Simulation summary

harmonic transition-state theory on RPBE//rev-vdW-DF2 predicts that the elementary step RhCl(CO)2* + Si* → Rh(CO)2* + SiCl* on Rh(111) has a log10(k_f/s⁻¹) at 200 °C, per site at unit coverages of 9.3, a log10(k_f/s⁻¹) at 300 °C, per site at unit coverages of 9.9, a log10(k_f/s⁻¹) at 400 °C, per site at unit coverages of 10.3 and a common logarithm of the rate constant of the back reaction in s⁻¹ per site, at 300 °C and unit coverages of 5.0.

harmonic transition-state theory on rev-vdW-DF2 predicts that the dissociation of adsorbed SiBr2Cl into adsorbed SiBr2 and Cl on Si/Ti-terminated C54 TiSi2(131) (a < b < c setting) (remark: this method missed its lab check on barriers; a reactant or product has no intact minimum; further bonds break past the saddle) has a log10(k_f/s⁻¹) at 200 °C of 11.3, a log10(k_f/s⁻¹) at 300 °C of 11.5 and a log10(k_f/s⁻¹) at 400 °C of 11.7.

harmonic transition-state theory on rev-vdW-DF2 gives the dissociation step *CH2CCCHCH2CHC → *CCHCH2CHC + *CH2C on the (111) facet of Ir (remark: this method missed its lab check on barriers) a log10(k_f/s⁻¹) at 200 °C of 5.2, a log10(k_f/s⁻¹) at 300 °C of 6.6, a log10(k_f/s⁻¹) at 400 °C of 7.7 and a common logarithm of the rate constant of the back reaction in s⁻¹ per site, at 300 °C and unit coverages of -2.1.

harmonic transition-state theory on r²SCAN+rVV10//rev-vdW-DF2 gives the reaction RuF* → Ru* + F* on Ru(0001) (remark: the same calculation in rev-vdW-DF2 missed its lab check on barriers) a log10(k_f/s⁻¹) at 200 °C of 1.5, a log10(k_f/s⁻¹) at 300 °C of 3.4, a log10(k_f/s⁻¹) at 400 °C of 4.8 and a common logarithm of the rate constant of the back reaction in s⁻¹ per site, at 300 °C and unit coverages of 9.2.

harmonic transition-state theory on optB88-vdW//rev-vdW-DF2 predicts that the dissociation step *CCCHCHCCO → *CCHCHCC + *CO on the (111) facet of Mo (remark: the same calculation in rev-vdW-DF2 missed its lab check on barriers; the saddle has no imaginary mode on a rigid slab) has a log10(k_f/s⁻¹) at 200 °C of 6.3, a log10(k_f/s⁻¹) at 300 °C of 7.6 and a log10(k_f/s⁻¹) at 400 °C of 8.4.

harmonic transition-state theory on rev-vdW-DF2 predicts that the reaction AlH2(acac)* → AlH(acac)* + H* on Al-terminated RuAl(100) (acac: acetylacetonate) (remark: this method missed its lab check on barriers) has a log10(k_f/s⁻¹) at 200 °C of 7.1, a log10(k_f/s⁻¹) at 300 °C of 8.2, a log10(k_f/s⁻¹) at 400 °C of 9.1, a common logarithm of the rate constant of the back reaction in s⁻¹ per site, at 300 °C and unit coverages of 10.0 and a log10 of the reaction probability per gas-surface collision at 300 °C of 0.0.

harmonic transition-state theory on r²SCAN+rVV10//rev-vdW-DF2 gives the reaction Ir(acac)2* + H* → Ir(acac)* + Hacac* on Al/Ir-terminated IrAl(110) (Hacac: acetylacetone (enol), acac: acetylacetonate) (remark: the same calculation in rev-vdW-DF2 missed its lab check on barriers; the barrier may be far too high, as the path may not begin at the reactant's lowest pose; DFT didn't follow the whole path) a log10(k_f/s⁻¹) at 200 °C, per site at unit coverages of -12.9, a log10(k_f/s⁻¹) at 300 °C, per site at unit coverages of -8.2, a log10(k_f/s⁻¹) at 400 °C, per site at unit coverages of -5.0 and a common logarithm of the rate constant of the back reaction in s⁻¹ per site, at 300 °C and unit coverages of -5.7.

harmonic transition-state theory on RPBE//rev-vdW-DF2 gives *SiF2I2 → *SiFI2 + *F on CoSi2(111) (Si-terminated) (remark: the path may rise further; only an estimate, as no saddle converged; the reactant is unbound in this method, so this means little) a log10(k_f/s⁻¹) at 200 °C of -1.0, a log10(k_f/s⁻¹) at 300 °C of 1.3 and a log10(k_f/s⁻¹) at 400 °C of 3.0.

harmonic transition-state theory on r²SCAN+rVV10//rev-vdW-DF2 predicts that the reaction CoCp(CO)2* → CoCp(CO)* + CO* on Al/Co-terminated CoAl(110) (remark: the same calculation in rev-vdW-DF2 missed its lab check on barriers; the program warned about an electronic state; it probably has a faster way to split; the slab's lower magnetic state isn't used) has a log10(k_f/s⁻¹) at 200 °C of 12.3, a log10(k_f/s⁻¹) at 300 °C of 12.2, a log10(k_f/s⁻¹) at 400 °C of 12.2, a common logarithm of the rate constant of the back reaction in s⁻¹ per site, at 300 °C and unit coverages of 3.5 and a log10 of the reaction probability per gas-surface collision at 300 °C of 0.0.

harmonic transition-state theory on optB88-vdW//rev-vdW-DF2 predicts that MoO(NH)(OH)Cl2* → MoO(NH)(OH)Cl* + Cl* on the Mo/N-terminated β-Mo2N(001) surface (remark: the same calculation in rev-vdW-DF2 missed its lab check on barriers) has a log10(k_f/s⁻¹) at 200 °C of 12.2, a log10(k_f/s⁻¹) at 300 °C of 12.3, a log10(k_f/s⁻¹) at 400 °C of 12.4 and a common logarithm of the rate constant of the back reaction in s⁻¹ per site, at 300 °C and unit coverages of 4.4.

harmonic transition-state theory on r²SCAN+rVV10//rev-vdW-DF2 gives COOH* dissociation to CO* + OH* on Si-terminated MoSi2(112) (tetragonal phase) (remark: the same calculation in rev-vdW-DF2 missed its lab check on barriers) a log10(k_f/s⁻¹) at 200 °C of 5.5, a log10(k_f/s⁻¹) at 300 °C of 7.0, a log10(k_f/s⁻¹) at 400 °C of 8.1 and a common logarithm of the rate constant of the back reaction in s⁻¹ per site, at 300 °C and unit coverages of -1.0.

harmonic transition-state theory on rev-vdW-DF2 gives the breakup of adsorbed Al(CH3CH(CH2)CH3)Cl into surface-bound AlCl and CH3CH(CH2)CH3 fragments on the Al/Ni-terminated (110) face of NiAl (remark: this method missed its lab check on barriers) a log10(k_f/s⁻¹) at 200 °C of 4.9, a log10(k_f/s⁻¹) at 300 °C of 6.2, a log10(k_f/s⁻¹) at 400 °C of 7.1 and a common logarithm of the rate constant of the back reaction in s⁻¹ per site, at 300 °C and unit coverages of 11.2.

harmonic transition-state theory on r²SCAN+rVV10//rev-vdW-DF2 gives the dissociation step *CC(O)C(O)O → *CCO + *CO2 on the (111) facet of Cu (remark: the same calculation in rev-vdW-DF2 missed its lab check on barriers) a log10(k_f/s⁻¹) at 200 °C of 12.4, a log10(k_f/s⁻¹) at 300 °C of 12.6, a log10(k_f/s⁻¹) at 400 °C of 12.8 and a common logarithm of the rate constant of the back reaction in s⁻¹ per site, at 300 °C and unit coverages of -2.6.

harmonic transition-state theory on rev-vdW-DF2 predicts that SiHCH3* → SiCH3* + H* on the Si-terminated tetragonal WSi2(112) surface (remark: this method missed its lab check on barriers; the barrier may be too low, as DFT didn't follow the whole path) has a log10(k_f/s⁻¹) at 200 °C of 7.9, a log10(k_f/s⁻¹) at 300 °C of 8.8, a log10(k_f/s⁻¹) at 400 °C of 9.4 and a common logarithm of the rate constant of the back reaction in s⁻¹ per site, at 300 °C and unit coverages of 6.7.

harmonic transition-state theory on optB88-vdW//rev-vdW-DF2 predicts that the reaction CHCHCHC(C)CH* → CHCHCH* + CHCC* on Ni-terminated δ-Ni2Si(100) (axes b < a < c) (remark: the same calculation in rev-vdW-DF2 missed its lab check on barriers) has a log10(k_f/s⁻¹) at 200 °C of -2.9, a log10(k_f/s⁻¹) at 300 °C of 0.0, a log10(k_f/s⁻¹) at 400 °C of 2.0 and a common logarithm of the rate constant of the back reaction in s⁻¹ per site, at 300 °C and unit coverages of 2.9.

harmonic transition-state theory on rev-vdW-DF2 predicts that Al(CH3)I* dissociation into AlI* and CH3* on the Al/Sc-terminated Al3Sc(111) surface (remark: this method missed its lab check on barriers) has a log10(k_f/s⁻¹) at 200 °C of -0.3, a log10(k_f/s⁻¹) at 300 °C of 1.8, a log10(k_f/s⁻¹) at 400 °C of 3.3 and a common logarithm of the rate constant of the back reaction in s⁻¹ per site, at 300 °C and unit coverages of 6.0.